First-principles data

With DFT (r2SCAN), we obtain for Ru at the Al position in cubic AlN in F4̄3m, no. 216 (12.5% Ru doping) (remark: doubtful: the run may have ended in a false, metastable or unconverged electronic or spin state) a net spin magnetization integrated over the cell of 1 μ_B and a maximum local spin moment of 0.565 μ_B.
Calculations on MgV2Rh3 in P4/mmm with SG4 yield a DOS near E_F (about ±0.2 eV) of 1.136 states/eV per atom.
Calculations on IrB in Pnma, no. 62 with DFT (PBEsol) yield an a-axis lattice constant of 5.750 angstrom, a b of 3.825 angstrom, a unit-cell edge length c of 4.036 angstrom, a crystallographic density D_x of 15.20 g/cm3, an average distance from each atom to its closest neighbor of 2.096 angstrom and a shortest interatomic contact of 2.096 angstrom.
With HISS+SOC, we obtain for an isolated sheet of Ga₂TeS in P6₃mc, no. 186 (number of layers: 2) (remark: doubtful) an ionization potential (IP) of 4.66 eV.
Calculations on Ta2NbO6 in P42/mnm with DFT (PBEsol) yield an elastic stiffness c33 of 427.2 GPa, an elastic stiffness c44 of 99.83 GPa and a Poisson's ratio (Voigt–Reuss–Hill average) of 0.313.
With DFT (r2SCAN), we obtain for La₂YIn₃Se₆ in C2/m, no. 12 a mean Y–neighbor distance (6 nearest neighbors) of 2.896 angstrom and a mean La–neighbor distance (6 nearest neighbors) of 3.016 angstrom.
Calculations on Mg3La3Cu3As5P in P31m with DFT (r2SCAN) yield a crystallographic density D_x of 5.454 g/cm3, an average distance from each atom to its closest neighbor of 2.647 angstrom, an a-axis lattice constant of 7.365 angstrom, a unit-cell edge length c of 7.039 angstrom, a mean P–neighbor distance (4 nearest neighbors) of 2.576 angstrom and a mean As–neighbor distance (4 nearest neighbors) of 2.594 angstrom.
Calculations on a neutral Si-on-Ge antisite defect in Si₆C₅Ge in C222, no. 21 (48-atom supercell, referenced to the pure elements) with DFT (PBEsol) (remark: doubtful: the cell isn't fully relaxed) yield an E_form of -0.28 eV.
With DFT (PBEsol), we obtain for vanadium at the Cr position in Cr₃C₂ in R3̄c, no. 167 (substitution level 1/24) (remark: doubtful: the cells may be in different spin or electronic states, so their differences needn't come from the stated change) a substitutional energy of -0.79 eV.
With BEEF-vdW, we obtain for a neutral Co vacancy (next to 6 Co, 3 Ni and 3 Pd) in Co₃PdNi₂ in P6̄m2, no. 187 (54-atom supercell, referenced to the pure elements) (remark: doubtful: it includes the strain energy of another functional's geometry) an E_form of 1.27 eV.
With SG4, we obtain for Nb at the Hf position in HfIrAl₅ in P4/mmm, no. 123 (substitution level 1/4) a DOS near E_F (about ±0.4 eV) of 0.378 states/eV per atom.
With hybrid DFT (HSE06), we obtain for Sc2Fe4SiGeC2 in Amm2 a calculated band gap of 0.00 eV.
Calculations on the (112̄0) surface of Nb₄AlC₂As in P6̄m2, no. 187 (slab thickness = 6.4 Å) with HSE12s yield a work function φ of 3.81 eV.
With DFT (r2SCAN), we obtain for the (112̄0) surface of Ge₂Si₇C in R3m, no. 160 (slab thickness = 7.5 Å) a work function φ of 4.66 eV.
Calculations on N at the P position (site 7 of 7) in In₅Al₃P₇Sb in Pm, no. 6 (substitution level 1/14) with WC (remark: doubtful: it includes the strain energy of another functional's geometry) yield a substitutional energy of 0.77 eV.
With DFT (PBEsol), we obtain for the (100) surface of Ni₇Al in I4/mmm, no. 139 (slab thickness = 7.0 Å) a DOS near E_F (about ±0.2 eV) of 1.495 states/eV per atom, a spin polarization P close to the Fermi level of -64.59 % and a maximum local spin moment of 0.633 μ_B.
Calculations on TiTaIr₂ in P4/mmm, no. 123 with vdW-DF-C09 yield a DOS near E_F (about ±0.4 eV) of 0.594 states/eV per atom.
With DFT (PBEsol), we obtain for the (110) surface of half-Heusler TmAuSn (slab thickness = 4.7 Å) a work function φ of 3.49 eV.
With hybrid DFT (HSE06), we obtain for Mg₈Al₁₅Ge in C2, no. 5 a DOS near E_F (about ±0.4 eV) of 0.380 states/eV per atom.
With vdW-DF3-opt1, we obtain for Pb4SnSeTe4 in I4mm (remark: doubtful: it includes the strain energy of another functional's geometry) an E_form of -0.39 eV atom⁻¹.
With hybrid DFT (HSE06), we obtain for Pd at the Pt position (next to 1 Al, 7 Pt and 4 Zn) in Pt₅Zn₂Al in Pbam, no. 55 (substitution level 1/20) a substitutional energy of -0.10 eV.
With HSE12s, we obtain for the (110) surface of Y4Au3Zn in P4/mmm (10.1 Å film) a DOS near E_F (about ±0.2 eV) of 0.697 states/eV per atom.
With TASK, we obtain for a neutral Nb-on-Te antisite defect in Nb₂Te in P4/nmm, no. 129 (calculated in a cell of 24 atoms) a DOS near E_F (about ±0.4 eV) of 0.559 states/eV per atom.
With GAM, we obtain for Cl at the I position (site 1 of 2) in CsCrI₃ in Pbcn, no. 60 (substitution level 1/24) a net spin magnetization integrated over the cell of 32 μ_B and a maximum local spin moment of 3.838 μ_B.
Calculations on the (100) surface of Pt₂CuAl in I4/mmm, no. 139 (slab thickness = 4.0 Å) with hybrid DFT (HSE06) yield a calculated band gap of 0.00 eV.
With HISS, we obtain for the (100) surface of Au₅Ag₂Cu in I4/mmm, no. 139 (slab thickness = 8.0 Å) (remark: doubtful: it includes the strain energy of another functional's geometry) a specific surface energy of 1.06 J/m².
With hybrid DFT (HSE06), we obtain for Sb at the Te position (next to 1 Pt and 2 V) in a sheet of PtV₂Te₆ (substitution level 1/18) (remark: doubtful) a net spin magnetization integrated over the cell of 8.929 μ_B.
With DFT (PBEsol), we obtain for a neutral In-on-Sb antisite defect (next to 6 In and 2 Sb) in In₆AsSb₅ in Amm2, no. 38 (calculated in a cell of 24 atoms) an average outward movement of the atoms coordinating the defect site of -0.014 angstrom and a maximum atomic displacement in the host lattice of 0.259 angstrom.
With DFT (PBEsol), we obtain for CoPd8 in I4/mmm a volume of 14.2 A^3/atom.
Calculations on Pd₅Ag₄ in I4/mmm, no. 139 with DFT (PBEsol) yield a volume of 15.4 A^3/atom.
With DFT (r2SCAN), we obtain for AgPtCuAl₅ in Cmcm, no. 63 a mean Pt–neighbor distance (12 nearest neighbors) of 2.765 angstrom.
Calculations on Hg at the In position (12-fold site) in LaMnIn₅ in P4/mmm, no. 123 (substitution level 1/20) with PBEsol+DMFT yield a max. long-lived d moment (PM state) of 2.976 μ_B and a max. d-shell μ_inst of 3.241 μ_B.